Calculated properties

## W (Pm3̄n), migration of the Br interstitial, in 1 bar HBr + 1 bar H₂, dilute limit assumed, compound phases excluded
RPBE + harmonic transition-state theory on rescaled r2SCAN geometries and vibrations results
remark: not checked against measurements; the small cell strains the saddle, raising its energy
common logarithm of the permeability coefficient in atoms per metre per second at 100 °C: -122.4
common logarithm of the permeability coefficient in atoms per metre per second at 400 °C: -60.4
common logarithm of the permeability coefficient in atoms per metre per second at 800 °C: -31.6